B2Fe2La3N3 (I4/mmm), (100) slab, thickness t = 3.6 Å; LDA; density of states within about 0.2 eV of the Fermi level: 0.678 states/eV per atom; spin polarisation near the Fermi level: -1.94 %; largest spin moment on one atom: 2.689 μB